Computed values

r2SCAN meta-GGA predicts that the F–F solute pair (both atoms on Cu lattice sites) in Cu (copper) (Fm-3m, #225) (108-site supercell, 5.12 Å apart, on lattice sites 4.37 Å apart, sharing no host neighbours) has a displacement of F off the lattice site (the higher of its 2 distinct values) of 0.46 Å.